Simulation summary

When CaGa₂Sb₂ in P6₃/mmc is calculated with r2SCAN+rVV10, the computed band gap is 0.00 eV.